Simulation summary

Q: What does r2SCAN+rVV10 give for a-Si0.9Zr0.1O2 (remark: a learned potential made the glass; the cells have voids; this method failed its lab check; its conductivities tend to be low)?
A: The thermal conductivity (Allen-Feldman, 600 K) is 1.05 W/(m K).

Task: estimate the r2SCAN+rVV10 result for a-As25.7Ge4.3Pb11.4Se58.6 (remark: a learned potential made the glass; this method failed its lab check; its conductivities tend to be low).
Answer: thermal conductivity (Allen-Feldman, 600 K) 0.154 W/(m K)